DFT results

We ran DFT (PBEsol) on PdAgCu (space group P3m1) and found that its bulk modulus is 160 GPa.
We ran PET-MAD-S 1.6 (machine-learned potential) on HgPb3Te4 (space group Cmmm) and found that its bulk modulus is 40 GPa.
When Fe6SbSi (space group P4/mmm) is calculated with DFT (PBEsol), the bulk modulus is 209 GPa.
When CuInRu (space group P4/nmm) is calculated with DFT (PBEsol), the bulk modulus is 161 GPa.